First-principles data

As on O's site in monoclinic HfO2 [P21/c] (on the O site with 3 Hf neighbours at a mean 2.08 Å, net spin 0 μB at charge +5 and 1 μB at charge +4, in a metastable form at charge +4) was studied in r2SCAN (remark: it has rearranged away from the named sites; one charge is never the lowest (negative U); this method missed its lab check), where its (+5/+4) defect level above the top of the valence band equals 1.82 eV and its (+5/+4) defect level below the bottom of the conduction band equals 2.77 eV.
Ge on Si's site next to a vacancy of N in beta-Si3N4 [P63/m] (on the N site with 3 Si neighbours at a mean 1.74 Å, net spin 1 μB at charge -2 and 0 μB at charge -3, in a metastable form at charge -3) was studied in HSE06, where its (-2/-3) defect level above the top of the valence band equals 4.87 eV and its (-2/-3) defect level below the bottom of the conduction band equals 0.90 eV.
Within r2SCAN, an Ag substitutional on Si in 4H-carborundum (most stable geometry for each charge state) (remark: not checked against measurements) is found to have a (+1/0) defect level above the top of the valence band of 0.20 eV, a pressure coefficient of ε(+1/0) − E_V of 4 meV/GPa and a pressure coefficient of the depth of the (+1/0) charge transition level below the conduction band edge of -1 meV/GPa.
Within r2SCAN+rVV10 with HSE06 band edges, Al on Mo's site in 2H-MoS2 [P63/mmc] (remark: the carriers may be the host's own; this method missed its lab check) is found to have an acceptor ionization energy (0/-1) of 0.43 eV and a (0/-1) defect level below the bottom of the conduction band of 1.05 eV.